[rev-vdW-DF2] reaction Ru(CH3)Cp(CO)2* + H* → Ru(CH3)(CO)2* + CpH* on Ru(0001) precovered with 10.1 H per nm², simulation cell of 1.59 nm² in the surface plane (remark: this method missed its lab check on clean surfaces' barriers; the layer rearranges into a higher form than its reference, and a lower one may exist; the search may have missed a lower arrangement of the layer; the path may rise further; only an estimate, as no saddle converged): ΔE‡ from the separately adsorbed reactants = 2.80 eV
[RPBE//rev-vdW-DF2] ALD surface step IrF₆* + Si* → IrF₅* + SiF* on Ir(211) with 3.7 nm⁻² of preadsorbed Si, simulation cell of 1.09 nm² in the surface plane (remark: it may split as it lands; only an estimate, as no saddle converged): ΔE‡ from the separately adsorbed reactants = 0.48 eV
[r2SCAN+rVV10//rev-vdW-DF2] reaction Rh(EtCp)(chd)* + O* → Rh(EtCp)* + cyclo[CH(O)CHCH2CH2CHCH]* on Rh(100), chd: 1,3-cyclohexadiene (remark: the same calculation in rev-vdW-DF2 missed its lab check; the path may rise further; only an estimate, as no saddle converged): ΔE‡ from the separately adsorbed reactants = 0.49 eV